chalcopyrite AgGaS2 [I-42d] | r2SCAN+SOC | r2SCAN gap with the coupling: 1.56 eV [expt.: band gap = 2.7 eV]
C₁₂H₂₂O₆Zn [No. 2] | r2SCAN+SOC | r2SCAN gap with the coupling: 3.30 eV
MgZrTeO₆ [No. 163] | r2SCAN+SOC | r2SCAN gap with the coupling: 3.64 eV
NaLi2(NH)(NH2) [Pm] | r2SCAN+SOC | r2SCAN gap with the coupling: 1.66 eV
KLi4AlO4 [P21/c] | r2SCAN+SOC | r2SCAN gap with the coupling: 4.92 eV
ordered RuAs₀.₅P₁.₅ [No. 6] | r2SCAN+SOC | r2SCAN gap with the coupling: 0.43 eV
Ra(HF₂)₂ [No. 70] | r2SCAN+SOC | r2SCAN gap with the coupling: 7.45 eV
RbYZnBr₆ [No. 149] | r2SCAN+SOC | r2SCAN gap with the coupling: 3.77 eV
Tl₂PtAs₂S₆ [No. 147] | r2SCAN+SOC | r2SCAN gap with the coupling: 0.94 eV
C22H12S [P21] | r2SCAN+SOC | r2SCAN gap with the coupling: 2.02 eV
CsLaGeI₆ [No. 149] | r2SCAN+SOC | r2SCAN gap with the coupling: 2.90 eV
KYAs₂O₇ [No. 5] | r2SCAN+SOC | r2SCAN gap with the coupling: 4.62 eV